{"compound": "Pb3HgS4", "space_group": "Amm2, orthorhombic", "method": "GGA-PBEsol", "net magnetic moment [μB/atom]": 0.00}
{"compound": "Ba(OH)2", "space_group": "P212121", "method": "GGA-PBE", "net magnetic moment [μB/atom]": 0.00}
{"compound": "NaHfON", "space_group": "R-3m, rhombohedral", "method": "r²SCAN", "net magnetic moment [μB/atom]": 0.00}
{"compound": "CaMnCo4", "space_group": "Cmmm", "method": "r²SCAN", "net magnetic moment [μB/atom]": 1.79}
{"compound": "FrMnF3", "space_group": "P6_3/mmc, hexagonal", "method": "r²SCAN", "net magnetic moment [μB/atom]": 0.00}
{"compound": "BaB2Se4", "space_group": "I422", "method": "GGA-PBE", "net magnetic moment [μB/atom]": 0.00}
{"compound": "Sr4Fe2Ga2O11", "space_group": "Fmmm, orthorhombic", "method": "r2SCAN+U", "remark": "the magnetic order is undecided", "net magnetic moment [μB/atom]": 0.42}
{"compound": "RbSn", "space_group": "P4_2/nmc, tetragonal", "method": "r²SCAN", "net magnetic moment [μB/atom]": 0.00}